Task: estimate the ωB97X-D3(BJ) result for the gas-phase ligand exchange PtH3F3 + BH3 → PtH4F2 + BH2F (remark: a species has a lower, rearranged form).
Answer: Pt–F bond distance (reacting bond, first reactant) 1.92 Å, MBO(Pt–F) for the reacting bond in the first reactant 0.74 and Hirshfeld stockholder charge of the first reactant's platinum atom 0.66 e

Task: estimate the ωB97X-D3(BJ) result for the product complex of the gas-phase protolysis PtF6 + (CH3)2NNH2 → Pt(CH3N(CH3)NH)F5 + HF (triplet).
Answer: length of the Pt–F bond that is cleaved in the reaction 3.69 Å, bond order (Mayer) of the Pt–F bond broken on going from reactants to products 0.02, length of the H–N bond that is cleaved in the reaction 2.77 Å, bond order (Mayer) of the H–N bond broken on going from reactants to products 0.00, Pt–N separation for the bond created by the reaction 2.03 Å and Mayer bond order (MBO) of the Pt–N bond created during the reaction 0.69

Q: What does ωB97X-D3(BJ) give for the gas-phase abstraction PtF6 + SiCl3 → PtF5 + SiCl3F?
A: The Pt–F bond distance (reacting bond, first reactant) is 1.82 Å, the MBO(Pt–F) for the reacting bond in the first reactant is 0.93 and the Hirshfeld stockholder charge of the first reactant's platinum atom is 1.05 e.